Relaxed structures from a DFT study of Hf on Si's site at the Lomer edge dislocation in Si (Fd-3m)

They can include metastable forms and reference structures, such as a clean host or a free molecule. Learned potentials proposed many of the starting structures, and made any amorphous part.

The defect in the dipole's cell (HfSi559), relaxed in r2SCAN:
560
Lattice="19.118 -19.3038 -1.9265 19.1181 19.3038 1.9234 0 0 15.3992" pbc="T T T"
Si 19.187 -17.249 -0.002
Si 21.207 -15.867 -0.002
Si 17.374 -15.843 -0.002
Si 15.891 -11.677 -0.002
Si 19.625 -11.738 -0.002
Si 23.466 -11.733 -0.003
Si 12.115 -11.565 -0.003
Si 25.448 -10.37 -0.002
Si 14.041 -10.298 -0.003
Si 17.783 -10.313 -0.002
Si 21.55 -10.344 -0.002
Si 8.277 -6.47 -0.001
Si 12.119 -6.472 -0.002
Si 15.834 -6.305 -0.001
Si 19.552 -6.173 -0.002
Si 23.411 -6.155 -0.002
Si 27.36 -6.041 -0.002
Si 31.285 -6.049 -0.002
Si 10.199 -5.237 -0.001
Si 6.495 -5.02 -0.001
Si 13.904 -5.022 -0.001
Si 17.59 -4.809 -0.002
Si 21.42 -4.779 -0.002
Si 25.309 -4.732 -0.002
Si 33.341 -4.742 -0.002
Si 29.332 -4.59 -0.002
Si 9.013 -1.239 -0.001
Si 11.398 -1.242 -0.001
Si 5.412 -0.764 0
Si 15.009 -0.757 -0.001
Si 26.797 -0.781 -0.003
Si 1.539 -0.708 0
Si 18.938 -0.662 -0.001
Si 35.902 -0.668 -0.003
Si 31.961 -0.564 -0.003
Si 23.084 -0.368 -0.002
Si 18.845 -18.593 1.924
Si 17.572 -14.486 1.922
Si 21.39 -14.496 1.922
Si 19.526 -13.107 1.922
Si 23.392 -13.136 1.922
Si 15.822 -12.989 1.924
Si 10.19 -9.018 1.919
Si 14.048 -9.012 1.922
Si 17.789 -8.974 1.922
Si 21.554 -8.95 1.921
Si 25.45 -8.935 1.922
Si 29.315 -8.933 1.923
Si 12.123 -7.751 1.921
Si 8.263 -7.746 1.923
Si 15.894 -7.622 1.922
Si 23.474 -7.564 1.92
Si 19.636 -7.549 1.919
Si 27.381 -7.489 1.922
Si 10.202 -3.991 1.923
Si 6.59 -3.718 1.923
Si 13.818 -3.718 1.923
Si 17.419 -3.444 1.917
Si 21.289 -3.366 1.895
Si 25.196 -3.343 1.933
Si 33.472 -3.345 1.924
Si 8.514 -2.475 1.922
Si 11.893 -2.477 1.924
Si 4.991 -2.097 1.925
Si 15.42 -2.096 1.922
Si 19.234 -2.034 1.911
Si 35.573 -2.022 1.923
Si 23.145 -1.926 1.858
Si 31.576 -1.908 1.93
Si 7.936 1.896 1.924
Si 12.448 1.893 1.923
Si 3.932 2.022 1.925
Si 16.444 2.024 1.922
Si 20.285 2.062 1.913
Si 34.5 2.098 1.921
Si 27.567 2.387 1.89
Si 30.975 2.487 1.932
Si 10.192 3.108 1.924
Si 6.039 3.342 1.924
Si 14.339 3.342 1.924
Si 18.275 3.445 1.926
Si 25.619 3.661 1.928
Si 32.904 3.727 1.925
Si 29.238 3.954 1.899
Si 8.255 7.481 1.924
Si 12.129 7.48 1.924
Si 16.033 7.571 1.925
Si 19.863 7.583 1.928
Si 23.609 7.624 1.923
Si 27.364 7.735 1.917
Si 10.194 8.922 1.924
Si 14.056 8.932 1.925
Si 17.943 8.971 1.925
Si 21.719 8.988 1.923
Si 25.451 9.011 1.922
Si 29.3 9.001 1.918
Si 23.684 12.997 1.923
Si 16.113 13.139 1.924
Si 19.979 13.111 1.924
Si 18.115 14.499 1.924
Si 21.931 14.49 1.923
Si 29.36 -3.165 1.956
Si 27.156 -1.983 1.964
Si 22.004 3.568 1.98
Si 23.869 2.147 2.087
Si 19.195 -17.249 3.848
Si 21.212 -15.866 3.848
Si 17.386 -15.841 3.848
Si 15.892 -11.676 3.848
Si 19.625 -11.738 3.846
Si 23.466 -11.733 3.847
Si 12.113 -11.572 3.839
Si 25.447 -10.371 3.847
Si 14.039 -10.303 3.843
Si 17.783 -10.313 3.846
Si 21.549 -10.343 3.845
Si 8.278 -6.471 3.848
Si 12.117 -6.475 3.847
Si 15.834 -6.306 3.846
Si 19.555 -6.167 3.834
Si 23.402 -6.164 3.846
Si 10.199 -5.237 3.848
Si 6.496 -5.02 3.848
Si 13.902 -5.024 3.846
Si 17.589 -4.807 3.841
Si 21.423 -4.767 3.822
Si 25.3 -4.75 3.847
Si 33.339 -4.741 3.849
Si 9.007 -1.243 3.848
Si 11.39 -1.245 3.849
Si 5.411 -0.764 3.849
Si 14.984 -0.765 3.847
Si 1.539 -0.708 3.849
Si 18.859 -0.706 3.844
Si 22.726 -0.673 3.839
Si 35.901 -0.667 3.847
Si 26.674 -0.574 3.839
Si 31.959 -0.548 3.848
Si 7.547 0.545 3.849
Si 12.847 0.544 3.848
Si 3.602 0.668 3.85
Si 16.79 0.67 3.846
Si 20.664 0.721 3.841
Si 34.091 0.765 3.848
Si 30.494 1.238 3.849
Si 10.191 4.57 3.849
Si 6.166 4.74 3.849
Si 14.214 4.74 3.85
Si 25.6 5.001 3.845
Si 33.012 5.026 3.849
Si 29.284 5.208 3.831
Si 8.229 6.033 3.849
Si 12.153 6.033 3.849
Si 23.676 6.308 3.845
Si 27.376 6.461 3.842
Si 31.209 6.45 3.835
Si 21.725 10.324 3.848
Si 25.457 10.296 3.847
Si 19.879 11.745 3.849
Si 23.614 11.684 3.847
Si 22.122 15.846 3.848
Si 18.297 15.869 3.849
Si 20.312 17.252 3.848
Si 31.292 -6.059 3.859
Si 27.359 -6.049 3.853
Si 29.339 -4.613 3.866
Si 24.528 0.76 3.897
Si 28.111 1.223 3.852
Si 18.101 4.815 3.852
Si 21.87 4.884 3.896
Si 16.102 6.17 3.851
Si 19.933 6.244 3.872
Si 14.06 10.365 3.85
Si 17.951 10.357 3.851
Si 16.035 11.739 3.85
Si 12.136 11.811 3.851
Si 18.847 -18.592 5.773
Si 17.576 -14.484 5.773
Si 21.391 -14.495 5.773
Si 19.528 -13.105 5.772
Si 23.393 -13.136 5.772
Si 15.824 -12.989 5.774
Si 10.192 -9.02 5.773
Si 14.044 -9.018 5.772
Si 17.79 -8.971 5.768
Si 21.55 -8.953 5.771
Si 25.447 -8.938 5.773
Si 29.314 -8.935 5.775
Si 12.124 -7.751 5.773
Si 8.266 -7.745 5.774
Si 15.891 -7.625 5.77
Si 23.469 -7.569 5.77
Si 19.637 -7.544 5.763
Si 27.378 -7.493 5.775
Si 10.196 -3.993 5.774
Si 6.586 -3.72 5.774
Si 13.807 -3.724 5.773
Si 17.394 -3.458 5.771
Si 21.221 -3.434 5.771
Si 25.162 -3.352 5.771
Si 33.463 -3.342 5.773
Si 29.318 -3.126 5.772
Si 8.509 -2.476 5.773
Si 11.886 -2.479 5.774
Si 4.988 -2.097 5.774
Si 15.404 -2.1 5.772
Si 19.203 -2.049 5.771
Si 23.059 -2.019 5.77
Si 35.568 -2.02 5.772
Si 27.059 -1.91 5.774
Si 31.566 -1.898 5.773
Si 7.938 1.895 5.774
Si 12.45 1.893 5.773
Si 3.936 2.022 5.774
Si 16.452 2.021 5.772
Si 20.306 2.054 5.771
Si 24.102 2.099 5.797
Si 34.518 2.1 5.772
Si 27.617 2.468 5.774
Si 30.997 2.476 5.772
Si 10.194 3.108 5.774
Si 6.042 3.342 5.774
Si 14.344 3.341 5.774
Si 18.29 3.44 5.773
Si 22.107 3.469 5.777
Si 25.699 3.715 5.781
Si 32.92 3.722 5.772
Si 29.303 3.984 5.771
Si 8.255 7.48 5.774
Si 12.129 7.48 5.775
Si 16.034 7.572 5.776
Si 19.858 7.594 5.791
Si 23.618 7.624 5.771
Si 27.373 7.741 5.769
Si 10.194 8.921 5.775
Si 14.055 8.932 5.776
Si 17.939 8.978 5.783
Si 21.725 8.987 5.772
Si 25.457 9.015 5.773
Si 29.306 9.005 5.768
Si 23.685 12.998 5.772
Si 16.112 13.142 5.774
Si 19.98 13.111 5.774
Si 18.115 14.499 5.774
Si 21.931 14.49 5.773
Si 19.195 -17.248 7.698
Si 21.212 -15.866 7.698
Si 17.386 -15.841 7.698
Si 15.896 -11.671 7.698
Si 19.624 -11.737 7.698
Si 23.464 -11.733 7.697
Si 12.115 -11.57 7.707
Si 25.446 -10.372 7.697
Si 14.041 -10.3 7.703
Si 17.788 -10.305 7.698
Si 21.548 -10.343 7.698
Si 8.276 -6.472 7.7
Si 12.114 -6.477 7.699
Si 15.826 -6.311 7.697
Si 19.534 -6.191 7.698
Si 23.396 -6.17 7.697
Si 27.35 -6.042 7.697
Si 31.278 -6.043 7.697
Si 10.196 -5.238 7.699
Si 6.494 -5.021 7.699
Si 13.898 -5.026 7.699
Si 17.58 -4.815 7.697
Si 21.398 -4.804 7.698
Si 25.287 -4.745 7.697
Si 33.334 -4.738 7.698
Si 29.315 -4.583 7.697
Si 9.006 -1.243 7.698
Si 11.388 -1.245 7.699
Si 5.411 -0.764 7.699
Si 14.98 -0.766 7.698
Si 1.539 -0.708 7.699
Si 18.853 -0.709 7.698
Si 22.726 -0.669 7.698
Si 35.903 -0.666 7.697
Si 26.665 -0.557 7.697
Si 31.961 -0.547 7.697
Si 7.546 0.545 7.699
Si 12.845 0.544 7.699
Si 3.603 0.669 7.699
Si 16.788 0.668 7.698
Si 20.661 0.713 7.698
Si 24.532 0.761 7.699
Si 34.094 0.766 7.697
Si 28.121 1.232 7.696
Si 30.503 1.242 7.697
Si 10.193 4.569 7.699
Si 6.167 4.74 7.699
Si 14.218 4.738 7.699
Si 18.11 4.809 7.698
Si 21.922 4.824 7.698
Si 25.606 5.032 7.697
Si 33.014 5.024 7.698
Si 29.307 5.233 7.697
Si 8.23 6.032 7.699
Si 12.156 6.031 7.699
Si 16.109 6.167 7.698
Si 19.967 6.206 7.698
Si 23.677 6.314 7.697
Si 27.391 6.473 7.697
Si 31.227 6.468 7.697
Si 21.73 10.323 7.697
Si 25.46 10.299 7.697
Si 14.061 10.362 7.703
Si 17.944 10.37 7.699
Si 16.029 11.746 7.7
Si 19.882 11.744 7.698
Si 23.616 11.687 7.697
Si 12.138 11.805 7.706
Si 22.119 15.846 7.698
Si 18.292 15.87 7.698
Si 20.309 17.252 7.698
Si 18.845 -18.593 9.623
Si 17.572 -14.485 9.623
Si 21.389 -14.496 9.623
Si 19.526 -13.105 9.623
Si 23.391 -13.136 9.623
Si 15.824 -12.986 9.622
Si 10.19 -9.017 9.629
Si 14.049 -9.01 9.626
Si 17.791 -8.971 9.629
Si 21.551 -8.953 9.624
Si 25.447 -8.937 9.622
Si 29.314 -8.935 9.619
Si 12.123 -7.75 9.627
Si 8.263 -7.746 9.625
Si 15.895 -7.619 9.627
Si 23.469 -7.569 9.624
Si 19.637 -7.544 9.633
Si 27.378 -7.493 9.619
Si 10.197 -3.992 9.624
Si 6.586 -3.719 9.624
Si 13.808 -3.723 9.623
Si 17.394 -3.458 9.624
Si 21.221 -3.434 9.625
Si 25.162 -3.352 9.623
Si 33.463 -3.341 9.623
Si 29.318 -3.126 9.622
Si 8.509 -2.476 9.624
Si 11.886 -2.478 9.624
Si 4.988 -2.097 9.624
Si 15.405 -2.099 9.623
Si 19.203 -2.05 9.625
Si 23.059 -2.019 9.625
Si 35.568 -2.02 9.621
Si 27.059 -1.91 9.62
Si 31.566 -1.898 9.621
Si 7.938 1.895 9.624
Si 12.45 1.893 9.624
Si 3.936 2.022 9.624
Si 16.452 2.021 9.624
Si 20.306 2.055 9.624
Si 24.102 2.099 9.601
Si 34.518 2.1 9.621
Si 27.617 2.468 9.619
Si 30.997 2.476 9.624
Si 10.194 3.108 9.624
Si 6.042 3.342 9.624
Si 14.345 3.341 9.624
Si 18.29 3.44 9.623
Si 22.107 3.469 9.621
Si 25.698 3.716 9.614
Si 32.92 3.722 9.623
Si 29.303 3.984 9.623
Si 8.255 7.479 9.624
Si 12.13 7.477 9.623
Si 16.037 7.568 9.622
Si 19.86 7.594 9.606
Si 23.619 7.625 9.623
Si 27.374 7.742 9.625
Si 10.194 8.918 9.623
Si 14.06 8.925 9.623
Si 17.94 8.977 9.615
Si 21.726 8.987 9.624
Si 25.457 9.015 9.621
Si 29.308 9.007 9.626
Si 23.683 12.998 9.623
Si 16.108 13.144 9.625
Si 19.978 13.112 9.623
Si 18.112 14.5 9.623
Si 21.929 14.491 9.623
Si 19.187 -17.248 11.548
Si 21.207 -15.867 11.547
Si 17.374 -15.842 11.548
Si 15.892 -11.676 11.549
Si 19.625 -11.738 11.549
Si 23.465 -11.733 11.548
Si 25.447 -10.371 11.548
Si 14.042 -10.298 11.55
Si 21.549 -10.343 11.549
Si 8.277 -6.47 11.55
Si 12.119 -6.471 11.55
Si 23.402 -6.164 11.548
Si 31.292 -6.06 11.535
Si 27.36 -6.049 11.542
Si 10.198 -5.237 11.55
Si 6.495 -5.02 11.55
Si 25.301 -4.751 11.547
Si 33.341 -4.744 11.544
Si 29.34 -4.613 11.528
Si 9.008 -1.242 11.549
Si 11.39 -1.244 11.549
Si 5.411 -0.764 11.549
Si 14.984 -0.765 11.549
Si 1.539 -0.708 11.549
Si 35.901 -0.667 11.546
Si 31.959 -0.548 11.546
Si 7.547 0.545 11.549
Si 12.847 0.544 11.549
Si 3.602 0.669 11.549
Si 24.529 0.759 11.501
Si 34.091 0.765 11.544
Si 28.111 1.222 11.54
Si 30.494 1.238 11.546
Si 10.191 4.569 11.549
Si 6.165 4.74 11.549
Si 14.215 4.739 11.548
Si 18.102 4.814 11.545
Si 21.871 4.884 11.501
Si 25.601 5.003 11.548
Si 33.014 5.028 11.545
Si 8.229 6.032 11.549
Si 12.153 6.031 11.549
Si 16.103 6.168 11.547
Si 19.934 6.243 11.525
Si 23.676 6.309 11.549
Si 21.725 10.324 11.547
Si 25.457 10.296 11.548
Si 14.063 10.361 11.544
Si 17.951 10.357 11.546
Si 16.034 11.738 11.546
Si 19.879 11.745 11.547
Si 23.614 11.685 11.548
Si 12.139 11.804 11.541
Si 22.119 15.846 11.548
Si 18.293 15.87 11.548
Si 20.309 17.252 11.548
Si 12.115 -11.564 11.55
Si 17.783 -10.313 11.55
Si 15.836 -6.303 11.552
Si 19.555 -6.166 11.561
Si 13.904 -5.021 11.551
Si 17.591 -4.805 11.555
Si 21.424 -4.767 11.574
Si 18.86 -0.706 11.553
Si 22.726 -0.673 11.556
Si 26.675 -0.575 11.555
Si 16.791 0.67 11.55
Si 20.664 0.721 11.555
Si 29.285 5.209 11.563
Si 27.377 6.462 11.552
Si 31.21 6.451 11.557
Si 23.871 2.149 13.31
Si 29.361 -3.165 13.439
Si 27.156 -1.983 13.43
Si 22.004 3.567 13.417
Si 18.845 -18.593 13.473
Si 17.569 -14.486 13.473
Si 21.388 -14.496 13.472
Si 19.524 -13.107 13.473
Si 23.39 -13.136 13.472
Si 15.818 -12.991 13.473
Si 10.191 -9.015 13.474
Si 14.049 -9.011 13.473
Si 17.79 -8.973 13.474
Si 21.555 -8.95 13.474
Si 25.45 -8.935 13.472
Si 29.315 -8.933 13.471
Si 8.262 -7.746 13.474
Si 12.125 -7.749 13.474
Si 15.894 -7.621 13.474
Si 23.474 -7.564 13.475
Si 19.636 -7.548 13.477
Si 27.381 -7.489 13.472
Si 10.202 -3.99 13.474
Si 6.59 -3.718 13.474
Si 13.819 -3.717 13.475
Si 17.419 -3.442 13.479
Si 21.289 -3.365 13.501
Si 25.196 -3.343 13.461
Si 33.473 -3.347 13.47
Si 8.514 -2.475 13.475
Si 11.893 -2.477 13.474
Si 4.99 -2.097 13.474
Si 15.42 -2.095 13.475
Si 19.235 -2.033 13.485
Si 35.573 -2.022 13.471
Si 23.145 -1.926 13.537
Si 31.577 -1.909 13.464
Si 7.936 1.896 13.474
Si 12.448 1.893 13.475
Si 3.932 2.022 13.474
Si 16.444 2.023 13.475
Si 20.285 2.062 13.483
Si 34.501 2.099 13.471
Si 27.567 2.387 13.501
Si 30.976 2.488 13.462
Si 10.192 3.108 13.474
Si 6.039 3.342 13.474
Si 14.339 3.342 13.474
Si 18.276 3.445 13.471
Si 25.619 3.663 13.465
Si 32.905 3.728 13.468
Si 29.238 3.954 13.495
Si 8.255 7.481 13.473
Si 12.129 7.48 13.473
Si 16.033 7.571 13.472
Si 19.862 7.583 13.469
Si 23.609 7.624 13.472
Si 27.365 7.735 13.478
Si 10.193 8.922 13.473
Si 14.055 8.932 13.472
Si 17.943 8.971 13.472
Si 21.719 8.988 13.472
Si 25.451 9.012 13.473
Si 29.3 9.002 13.477
Si 23.684 12.998 13.473
Si 16.114 13.138 13.472
Si 19.979 13.111 13.473
Si 18.115 14.499 13.473
Si 21.931 14.49 13.473
Si 7.548 0.545 15.399
Si 12.859 0.546 15.398
Si 3.603 0.668 15.399
Si 16.824 0.677 15.398
Si 20.788 0.743 15.397
Si 34.089 0.761 15.396
Si 28.167 1.081 15.395
Si 30.547 1.258 15.396
Hf 25.157 1.366 15.398
Si 10.19 4.57 15.398
Si 6.165 4.74 15.398
Si 14.213 4.74 15.399
Si 18.098 4.813 15.398
Si 21.886 4.85 15.398
Si 25.569 4.984 15.397
Si 33.006 5.023 15.396
Si 29.287 5.227 15.396
Si 8.228 6.033 15.399
Si 12.152 6.033 15.398
Si 16.101 6.171 15.398
Si 19.945 6.224 15.398
Si 23.661 6.309 15.397
Si 27.359 6.445 15.397
Si 31.215 6.461 15.396
Si 21.724 10.323 15.397
Si 25.456 10.297 15.397
Si 14.06 10.364 15.398
Si 17.95 10.357 15.398
Si 16.034 11.739 15.398
Si 19.879 11.744 15.398
Si 23.613 11.685 15.397
Si 12.137 11.811 15.397
Si 22.121 15.846 15.398
Si 18.296 15.869 15.398
Si 20.311 17.252 15.398
